Calculations on InNi2PdCo [P3m1] with PBEsol+DMFT yield a maximum dynamically screened moment of a d shell in the paramagnetic state of 1.682 Bohr magnetons and a maximum instantaneous local moment of a d shell of 1.897 Bohr magnetons.
With PBEsol+DMFT, we obtain for cubic FeBaO3 [Pm-3m] (-1.2% (111) biaxial strain) a maximum dynamically screened moment of a d shell in the paramagnetic state of 3.785 Bohr magnetons and a maximum instantaneous local moment of a d shell of 3.944 Bohr magnetons.
With PBEsol+DMFT, we obtain for TiCsO6I [P312] a maximum dynamically screened moment of a d shell in the paramagnetic state of 0.007 Bohr magnetons and a maximum instantaneous local moment of a d shell of 1.146 Bohr magnetons.
With PBEsol+DMFT, we obtain for PtPd2V [P4/mmm] a maximum dynamically screened moment of a d shell in the paramagnetic state of 1.471 Bohr magnetons, a maximum instantaneous local moment of a d shell of 2.297 Bohr magnetons and a QP mass enhancement of 2.287.
With PBEsol+DMFT, we obtain for IrMn3Hf2 [R-3m] (-3% (11-20) biaxial strain) (remark: not the ground state) a maximum dynamically screened moment of a d shell in the paramagnetic state of 1.735 Bohr magnetons, a maximum instantaneous local moment of a d shell of 2.594 Bohr magnetons and a QP mass enhancement of 3.275.
Calculations on Zn3FeTi2 [R-3m] with PBEsol+DMFT yield a maximum dynamically screened moment of a d shell in the paramagnetic state of 0.491 Bohr magnetons, a maximum instantaneous local moment of a d shell of 1.867 Bohr magnetons and a QP mass enhancement of 1.407.
With PBEsol+DMFT, we obtain for Mn2AlGe [I4mm] a maximum dynamically screened moment of a d shell in the paramagnetic state of 0.414 Bohr magnetons, a maximum instantaneous local moment of a d shell of 2.003 Bohr magnetons and a QP mass enhancement of 1.545.
Calculations on TiCoPtAl [F222] with PBEsol+DMFT yield a maximum dynamically screened moment of a d shell in the paramagnetic state of 0.285 Bohr magnetons, a maximum instantaneous local moment of a d shell of 1.578 Bohr magnetons and a QP mass enhancement of 1.358.
With PBEsol+DMFT, we obtain for Ni2LiIO6 [R3] a maximum dynamically screened moment of a d shell in the paramagnetic state of 1.891 Bohr magnetons and a maximum instantaneous local moment of a d shell of 1.924 Bohr magnetons.
With PBEsol+DMFT, we obtain for V4SeS7 [R3m] a maximum dynamically screened moment of a d shell in the paramagnetic state of 0.478 Bohr magnetons, a maximum instantaneous local moment of a d shell of 1.843 Bohr magnetons and a QP mass enhancement of 1.464.
With PBEsol+DMFT, we obtain for FeSc3O [Pm-3m] (-1% (111) biaxial strain) a maximum dynamically screened moment of a d shell in the paramagnetic state of 1.785 Bohr magnetons, a maximum instantaneous local moment of a d shell of 2.364 Bohr magnetons and a QP mass enhancement of 3.263.
Calculations on Au5Ti [P-62m] (lattice parameters set to ScAu5 values) with PBEsol+DMFT yield a maximum dynamically screened moment of a d shell in the paramagnetic state of 0.394 Bohr magnetons, a maximum instantaneous local moment of a d shell of 1.694 Bohr magnetons and a QP mass enhancement of 1.227.